Calculated properties

At the DFT-PBEsol level, rock-salt SrS in Fm-3m shows a shear modulus (Hill average) of 34.62 GPa, a Young's modulus (Hill average) of 85.37 GPa, an elastic constant C11 of 123.1 GPa, an elastic constant C12 of 18.37 GPa, an elastic constant C44 of 26.09 GPa and a Poisson's ratio (Hill average) of 0.233. According to DFT (LDA), As2 S3 Y4 in P-6m2 has a shear modulus (Hill average) of 33.09 GPa, a Young's modulus (Hill average) of 86.30 GPa, an elastic constant C11 of 121.5 GPa, an elastic constant C12 of 65.59 GPa, an elastic constant C13 of 36.95 GPa and an elastic constant C33 of 138.6 GPa. According to PET-OMat-S (machine-learned potential), Al1 As2 Ga3 P1 Sb1 in Pm has a shear modulus (Hill average) of 37.92 GPa, a Young's modulus (Hill average) of 93.89 GPa, a highest zone-centre vibration of the computed cell of 384.4 cm⁻¹ and an energy of mixing from Ga3AlP2As2 and Ga3AlSb2As2 in the Pm structure of 12.97 meV/atom. At the MACE-MPA-0 (machine-learned potential) level, Ga3 In2 N6 Sc1 in Cm shows a shear modulus (Hill average) of 59.55 GPa, a Young's modulus (Hill average) of 153.7 GPa, a highest zone-centre vibration of the computed cell of 639.2 cm⁻¹, a Poisson's ratio (Hill average) of 0.290, a longitudinal speed of sound in a polycrystal of 5.899 km/s and a transverse speed of sound in a polycrystal of 3.206 km/s.